1. cyclic C(C)CHCHCHCH adsorbed on the Rh(211) surface: rev-vdW-DF2 shortest interfacial C–Rh bond, adsorbate C to surface Rh 1.97 Å, length of the longest C-C bond within the adsorbed species 1.50 Å
2. PO(a) → O(a) + P(a) dissociation step on the Al/Rh-terminated RhAl(110) facet: optB88-vdW//rev-vdW-DF2 (remark: the same calculation in rev-vdW-DF2 missed its lab check) reaction barrier measured from the adsorbed reactant 0.56 eV